Simulation summary

* Ti3Pd3GeSi2 in P-62m: RPBE average DOS within approximately ±0.2 eV of the Fermi level 0.515 states/eV per atom